Simulation summary

r²SCAN gives BeHgSe2 [No. 122] (at 300 kelvin) a lattice thermal conductivity κ_L of 1.5 W/(m K), a phonon thermal conductivity of the isotopically pure crystal of 1.5 W/(m K), a κ_lat (grain size 100 nm) of 0.91 W/(m K), a lattice thermal diffusivity α_L of 0.90 mm²/s, an isochoric volumetric heat capacity of 1.66 MJ/(m³ K) and an anharmonic phonon linewidth as a percentage of phonon frequency (weighted by heat capacity) of 3.2.

r²SCAN predicts that CaGaO4B [No. 37] has a Kurtz–Perry effective second-harmonic generation coefficient d_KP of 0.52 pm/V, a maximum SHG coefficient d for parallel pump and harmonic polarizations of 0.86 pm/V and a Miller δ of 0.105 pm/V.